First-principles data

Formula	Symmetry	Case	Method	Lattice parameter a [Å]	Average distance from the dopant site to its 12 nearest neighbors [Å]	Relative change in volume per atom [%]
A15 Nb3Sn	Pm-3n, No. 223	Zn substituting for Sn, 1/8 substitution	r²SCAN	5.284	2.894	-1.018